{"formula": "gaseous IrClBr", "case": "name: bromochloroiridium", "xc": "ωB97M-V//ωB97X-D3(BJ)", "remark": "not checked against measurements", "ionisation energy (vertical) [eV]": 9.93, "vertical EA [eV]": 2.96, "adiabatic EA [eV]": 3.11, "VDE of the anion [eV]": 3.21}